First-principles data

Sc-doped tetragonal (P42/nmc) ZrO₂ with Sc on 6.25% of cation sites and compensating vacancies on 1.56% of O sites, Zr₃₀Sc₂O₆₃ SQS supercell, one configuration, matched to the polar phase's (111) plane at -2% biaxial strain, own lowest-energy orientation | LDA (remark: the same calculation in r2SCAN+rVV10 missed its lab check) | ⟨ε^S⟩, static relative permittivity: 37.7 | static ε^S_33 in the film frame, fourfold axis at ~55° to the film normal: 47.4 | smallest principal static relative permittivity, strain-clamped: 21.3 | intermediate principal low-frequency dielectric constant at constant strain, ionic plus electronic: 34.1 | largest principal static dielectric constant at fixed strain: 57.5